crystal  space group  theory  remark  result
Ti$_8$VCr$_3$Sn$_4$  P$\bar{4}$3m, No. 215  r²SCAN  -  largest atomic moment 3.31 μB; magnetisation 0.04 T; size of the spin polarisation at Fermi level 86 %
ZrNbMoS$_5$  P$\bar{1}$, No. 2  r2SCAN+rVV10  -  density 4.76 g/cm³; energy above competing phases 96 meV/atom; cohesive energy 5.57 eV/atom; states at Fermi level 0.31 per eV per atom
ordered V$_3$In$_{0.5}$Ga$_{0.5}$  P4/mmm, No. 123  r²SCAN  -  bulk modulus 141 GPa
Ga$_3$Al$_{10}$O$_{17}$  R$\bar{3}$m, No. 166  r²SCAN  -  volume 10 Å³ per atom
MgHfAl  P-6  r²SCAN  the magnetic order is undecided  largest atomic moment 0.07 μB; magnetisation 0.00 T; size of the spin polarisation at Fermi level 0.00 %; lead of parallel spins over the best other order 1 meV per magnetic atom
Au$_2$(O$_2$)F$_6$  Ibam, No. 72  r2SCAN+rVV10  -  formation energy -0.9 eV per atom
Ba$_9$TiTa$_8$O$_{27}$  P4/mmm, No. 123  r²SCAN  -  shear modulus 103 GPa; Young's modulus 260 GPa
Hf3O  R-3c  PBEsol  -  formation energy -1.4 eV per atom